Calculated properties

[r2SCAN+rVV10] manganese tin oxide MnSn₅O₁₂ (Pmmm, no. 47): largest atomic magnetic moment = 2.64 Bohr magnetons, magnetic polarization J = 0.00 T, energetic preference for ferromagnetism over the lowest-lying alternative ordering = -1 meV per magnetic atom
[r2SCAN] beryllium tungsten nitride BeWN₂ (R3m, no. 160): magnetic moment = 0.0 μB/atom
[r2SCAN] titanium vanadium boride Ti₈VB₁₈ (P6/mmm, no. 191): heat of formation = -1.1 eV per atom
[r2SCAN] barium strontium magnesium oxide Ba₆Sr₂₀MgO₂₆ (Cm, no. 8): modulus of elasticity in shear = 47 GPa, Young's modulus (Y) = 117 GPa
[r2SCAN] AgScTe2 (Fd-3m): volume per atom = 27 A^3/atom
[r2SCAN] Sm3IrIn5 (P-62m): volume per atom = 25 A^3/atom
[r2SCAN+U] magnesium nickel scandium oxide Mg₁₀Ni₅Sc₄O₂₁ (C2/c, no. 15): heat of formation = -2.8 eV per atom
[r2SCAN] scandium tantalum cobalt antimonide ScTaCo₂Sb₂ (I4̄2d, no. 122): heat of formation = -0.6 eV per atom